{"formula": "TaIr2", "sg": "Fd-3m", "xc": "SevenNet-l3i5 (machine-learned potential)", "remark": "without LO-TO splitting", "highest-frequency Γ mode without LO–TO splitting [1/cm]": 286}